First-principles data

Ba2AgSi in R3m, (11-20) surface, 9.1 Å film by r²SCAN => average nearest-neighbor distance 2.908 Å, film thickness measured between the outermost atomic centers 6.960 Å, closest atom–atom distance 2.526 Å
Cd5S2Se3 in Imm2, (100) surface, 4.2 Å film by HSE => average nearest-neighbor distance 2.513 Å, film thickness measured between the outermost atomic centers 2.755 Å, closest atom–atom distance 2.462 Å
MgZn₂ in #15, (001) surface plane, d_slab = 4.8 Å by r²SCAN => average nearest-neighbor distance 2.739 Å, film thickness measured between the outermost atomic centers 2.889 Å, closest atom–atom distance 2.717 Å
AuHf₄N₂Sn in #187, (112̄0) surface plane, d_slab = 6.5 Å by r²SCAN => average nearest-neighbor distance 2.302 Å, film thickness measured between the outermost atomic centers 5.670 Å, closest atom–atom distance 2.066 Å
Nb₂Te₃ in #11, (110) surface plane, d_slab = 9.5 Å by r²SCAN => average nearest-neighbor distance 2.691 Å, film thickness measured between the outermost atomic centers 8.581 Å, closest atom–atom distance 2.617 Å
AuBiTe in P213, (001) surface, 10.3 Å film by r²SCAN => average nearest-neighbor distance 2.827 Å, film thickness measured between the outermost atomic centers 9.377 Å, closest atom–atom distance 2.796 Å
BiO₂ (dibismuth tetroxide) in #15, (110) surface plane, d_slab = 10.7 Å by r²SCAN => average nearest-neighbor distance 2.103 Å, film thickness measured between the outermost atomic centers 9.958 Å, closest atom–atom distance 2.045 Å
MgPt₂Sn₃Sr₂ in #8, (010) surface plane, d_slab = 8.8 Å by r²SCAN => average nearest-neighbor distance 2.790 Å, film thickness measured between the outermost atomic centers 7.179 Å, closest atom–atom distance 2.641 Å
Y3Pt in Pnma, (100) surface, 7.0 Å film by r²SCAN => average nearest-neighbor distance 2.803 Å, film thickness measured between the outermost atomic centers 5.758 Å, closest atom–atom distance 2.734 Å
Ba4PdAu in C2/c, (001) surface, 6.4 Å film by r²SCAN => average nearest-neighbor distance 3.115 Å, film thickness measured between the outermost atomic centers 3.285 Å, closest atom–atom distance 3.059 Å
InTi in #51, (001) surface plane, d_slab = 10.2 Å by r²SCAN => average nearest-neighbor distance 2.942 Å, film thickness measured between the outermost atomic centers 8.645 Å, closest atom–atom distance 2.910 Å
CuInY₄ in #11, (001) surface plane, d_slab = 8.4 Å by r²SCAN => average nearest-neighbor distance 2.873 Å, film thickness measured between the outermost atomic centers 6.839 Å, closest atom–atom distance 2.734 Å
Bi₃O₆Sc in #14, (010) surface plane, d_slab = 12.3 Å by HSE => average nearest-neighbor distance 2.104 Å
Ag₃In in #59, (001) surface plane, d_slab = 10.2 Å by r²SCAN => average nearest-neighbor distance 2.894 Å, film thickness measured between the outermost atomic centers 8.427 Å, closest atom–atom distance 2.880 Å
ReSe₄Zr in #12, two-dimensional (2D) nanosheet, thickness of 2 layers by r2SCAN+rVV10 => average nearest-neighbor distance 2.550 Å, geometric thickness (center to center of the outermost atoms) 10.14 Å, average spacing between adjacent layers 6.407 Å
Pt5Cu in P4/mmm, (110) surface, 3.9 Å film by r²SCAN => average nearest-neighbor distance 2.655 Å, film thickness measured between the outermost atomic centers 1.931 Å, closest atom–atom distance 2.598 Å